DFT results

Calculations on Ti4AuIn3 in P4/mmm with DFT (r2SCAN) yield a density of states within about 0.2 eV of the Fermi level of 0.802 states/eV per atom.